{"compound": "NiAl", "space_group": "Pm-3m", "system": "chromium-for-nickel substitution", "method": "RPBE", "local magnetic moment of the Cr defect atom along the cell's [μB]": 2.56}
{"compound": "NiSi", "space_group": "Pnma", "system": "chromium-for-silicon substitution", "method": "RPBE", "local magnetic moment of the Cr defect atom along the cell's [μB]": 3.16}
{"compound": "CoSi2", "space_group": "Fm-3m", "system": "chromium interstitial", "method": "RPBE", "local magnetic moment of the Cr defect atom along the cell's [μB]": 1.48}
{"compound": "Cu", "space_group": "Fm-3m", "system": "substitutional chromium dopant", "method": "PBEsol", "local magnetic moment of the Cr defect atom along the cell's [μB]": 2.98}